First-principles data

compound, space group, functional, result
Mn3NiAl4, P4/mmm, DFT-r2SCAN, logarithmic derivative of the magnetic moment with respect to volume 1.26; bulk modulus (K) 103 GPa
TaWSi4, C2/m, DFT-r2SCAN, Ta 5d contribution to N(E_F) in states per eV per Ta atom 0.53; W 5d contribution to N(E_F) in states per eV per W atom 0.44; Si 3p contribution to N(E_F) in states per eV per Si atom 0.073
Mn3Cr2V(PO4)6, "P1, No. 1", r2SCAN+U, elastic modulus c24 0.9 GPa; elastic modulus c25 -19.6 GPa; elastic modulus c26 -13.2 GPa; elastic modulus c34 -10.3 GPa; elastic modulus c35 -17.3 GPa; elastic modulus c36 -12.3 GPa
In2Ga9Al, "P4/mmm, No. 123", DFT-r2SCAN, elastic modulus c11 89.6 GPa; elastic modulus c12 54.5 GPa; elastic modulus c13 33.4 GPa; elastic modulus c33 67.5 GPa; elastic modulus c44 5.4 GPa; elastic modulus c66 18.0 GPa
Sc2NSe, "R-3m, No. 166", DFT-r2SCAN, average Bader charge of Sc 1.69 e; average Bader charge of N -2.02 e; average Bader charge of Se -1.37 e
ThMgGe2, I4/mmm, DFT-r2SCAN, Mg–Ge nearest-neighbor distance 2.75 Å; NN Ge–Ge separation 2.93 Å; Th–Ge nearest-neighbor distance 3.08 Å
InTe2, Cmcm, r2SCAN+rVV10, In–Te nearest-neighbor distance 2.97 Å; NN Te–Te separation 3.01 Å
Zn2SnTa2O8, "C2/c, No. 15", DFT-HSE06, computed minimum vertical gap between the valence and conduction bands 3.72 eV; computed band gap including spin-orbit coupling 3.69 eV; computed E_g^dir (with SOC) 3.71 eV
Zr2IrSi, "P21/m, No. 11", DFT-r2SCAN, spectral extent of optical hyperbolicity 0.00 eV; average interband dielectric loss factor ε″ over the 800–2500 nm band 36
Sc5Zr, "P-62m, No. 189", DFT-r2SCAN, "plasma energy 2.12 eV; v_F,rms 2.11 ×10⁵ m/s; figure of merit ρ_0λ 24.8 ×10⁻¹⁶ Ω m²; lowest plasma frequency ω_p 1.78 eV; maximum plasma energy ħω_p 2.68 eV; ρλ product along the best axis 15.2 ×10⁻¹⁶ Ω m²"
YNi4In6, "I-42m, No. 121", DFT-r2SCAN, Ni–In nearest-neighbor distance 2.55 Å; NN Ni–Ni separation 2.55 Å; Y–Ni nearest-neighbor distance 3.20 Å
AgInGa2Cl8, "P-3, No. 147", r2SCAN+rVV10 shifted to the HSE06 gap, long-wavelength limit of the optical refractive index n_∞ 1.84; optical dielectric constant 3.38; index of refraction at 589 nm 1.87; zero-frequency electronic birefringence Δn(0) 0.005; birefringence at 589 nm 0.006; ν_d 33